Computed values

formula & system & method & remark & ¹⁷O quadrupole coupling constant (C_Q) [MHz] & asymmetry parameter of the nuclear quadrupole interaction \\
\hline
low-density amorphous InGaZnO₄ (5.53 g/cm³) & O atom (bonded to 1 In and 2 Zn; 3.62 Å from the defect) at an O vacancy (charge +2; the missing O was bonded to 2 In, 1 Ga and 1 Zn; nearest metals Ga at 2.2 Å, In at 2.3 Å, In at 2.6 Å, Zn at 3.7 Å and Zn at 3.7 Å) & DFT (r2SCAN) & such values missed their lab check; a learned potential made the glass; includes a lasting rearrangement of the glass & 6.49 & 0.15 \\